Simulation summary

At the r²SCAN level, LaMg2InSn (No. 107) shows an interband ε2 at 0.5 eV of 71, an interband ε2 at 0.75 eV of 29, an interband ε2 at 1 eV of 19, an interband ε2 at 1.25 eV of 23, an interband ε2 at 1.5 eV of 23 and an interband ε2 at 2 eV of 19.

At the r²SCAN level, ZrBeHg (No. 63) shows an interband ε2 at 3 eV of 12 and an interband ε2 at 5 eV of 7.3.